compound & system & method & remark & top of the occupied states relative to that of the polar orthorhombic Pca2_1 film, anion-aligned [eV] & E$_{CBM}$ − E$_{CBM}$(polar Pca21 film), aligned at the anions [eV] \\
\hline
antipolar Pbca phase of HfO$_{2}$ with Mg substituted on 3.12% of the cation sites and 1.56% of the O sites vacant for charge compensation & coherent with the (111) plane of the polar phase at -2% biaxial strain, in its own most stable orientation, one SQS supercell (Hf$_{31}$MgO$_{63}$) & HSE06 on r2SCAN+rVV10 geometries & not checked against measurements & -0.09 & 0.04 \\
antipolar Pbca phase of ZrO$_{2}$ with Sr substituted on 3.12% of the cation sites and 1.56% of the O sites vacant for charge compensation & coherent with the (111) plane of the polar phase at +1% biaxial strain, in its own most stable orientation, one SQS supercell (Zr$_{31}$SrO$_{63}$) & HSE06 on r2SCAN+rVV10 geometries & not checked against measurements & -0.07 & 0.19 \\
Pca2₁ HfO$_{2}$ with 3.12% Sr on cation sites, compensated by vacancies on 1.56% of O sites & coherent with the (001) plane of the polar phase at +1% biaxial strain, in its own most stable orientation, one SQS supercell (Hf$_{31}$SrO$_{63}$) & HSE06 on r2SCAN+rVV10 geometries & not checked against measurements & -0.02 & 0.04 \\
antipolar orthorhombic (Pbca) Hf0.5Zr0.5O2 with Y on 6.25% of the cation sites and compensating vacancies on 1.56% of the O sites & clamped to the polar phase's (001) plane at +1% biaxial strain, in its own lowest orientation, one quasi-random Hf15Zr15Y2O63 cell & HSE06 on r2SCAN+rVV10 geometries & not checked against measurements & -0.10 & 0.08 \\
m-phase Hf$_{0.5}$Zr$_{0.5}$O$_{2}$ with P21/c symmetry & coherent with the (001) plane of the polar phase at -3% biaxial strain, in its own most stable orientation, one SQS supercell (Hf$_{16}$Zr$_{16}$O$_{64}$) & HSE06 on r2SCAN+rVV10 geometries & not checked against measurements & -0.13 & -0.31 \\
Si-alloyed polar Pca2₁ HfO$_{2}$ with Si on 6.25% of cation sites & coherent with the (001) plane of the polar phase at +1% biaxial strain, in its own most stable orientation, one SQS supercell (Hf$_{30}$Si$_{2}$O$_{64}$) & HSE06 on r2SCAN+rVV10 geometries & not checked against measurements; the polar phase is strongly distorted & -0.05 & -0.02 \\
Y-substituted m-phase ZrO$_{2}$ (P21/c) with an Y cation fraction of 6.25% and a compensating O-vacancy fraction of 1.56% & coherent with the (001) plane of the polar phase at +1% biaxial strain, in its own most stable orientation, one SQS supercell (Zr$_{30}$Y$_{2}$O$_{63}$) & HSE06 on r2SCAN+rVV10 geometries & not checked against measurements & -0.07 & 0.28 \\
HfO$_{2}$ (T phase, P42/nmc symmetry) & coherent with the (101) plane of the polar phase at -1% biaxial strain, in its own most stable orientation & HSE06 on r2SCAN+rVV10 geometries & not checked against measurements & -0.12 & 0.08 \\
antipolar orthorhombic (Pbca) HfO2 with Ti on 6.25% of the cation sites & clamped to the polar phase's (001) plane at -1% biaxial strain, in its own lowest orientation, one quasi-random Hf30Ti2O64 cell & HSE06 on r2SCAN+rVV10 geometries & not checked against measurements & -0.13 & -0.10 \\
Ga-substituted m-phase Hf$_{0.5}$Zr$_{0.5}$O$_{2}$ (P21/c) with a Ga cation fraction of 6.25% and a compensating O-vacancy fraction of 1.56% & coherent with the (001) plane of the polar phase at -1% biaxial strain, in its own most stable orientation, one SQS supercell (Hf$_{15}$Zr$_{15}$Ga$_{2}$O$_{63}$) & HSE06 on r2SCAN+rVV10 geometries & not checked against measurements & -0.09 & 0.11 \\
Sc-substituted m-phase ZrO$_{2}$ (P21/c) with a Sc cation fraction of 6.25% and a compensating O-vacancy fraction of 1.56% & coherent with the (111) plane of the polar phase at -1% biaxial strain, in its own most stable orientation, one SQS supercell (Zr$_{30}$Sc$_{2}$O$_{63}$) & HSE06 on r2SCAN+rVV10 geometries & not checked against measurements; the monoclinic phase is strongly distorted & -0.13 & 0.18 \\
Al-doped tetragonal (P42/nmc) ZrO$_{2}$ with Al on 6.25% of cation sites and compensating vacancies on 1.56% of O sites & coherent with the (001) plane of the polar phase at +1% biaxial strain, in its own most stable orientation, one SQS supercell (Zr$_{30}$Al$_{2}$O$_{63}$) & HSE06 on r2SCAN+rVV10 geometries & not checked against measurements; the tetragonal cell is distorted, and is tetragonal only on average & -0.11 & 0.08 \\
Ge-doped t-Hf$_{0.5}$Zr$_{0.5}$O$_{2}$ (P42/nmc, 6.25% Ge on cation sites) & coherent with the (111) plane of the polar phase at +2% biaxial strain, in its own most stable orientation, one SQS supercell (Hf$_{15}$Zr$_{15}$Ge$_{2}$O$_{64}$) & HSE06 on r2SCAN+rVV10 geometries & not checked against measurements; the tetragonal cell is distorted, and is tetragonal only on average & -0.07 & 0.21 \\
monoclinic (P21/c) ZrO2 with Gd on 6.25% of the cation sites and compensating vacancies on 1.56% of the O sites & clamped to the polar phase's (001) plane at +1% biaxial strain, in its own lowest orientation, one quasi-random Zr30Gd2O63 cell & HSE06 on r2SCAN+rVV10 geometries & not checked against measurements; 4f levels left out & -0.06 & 0.16 \\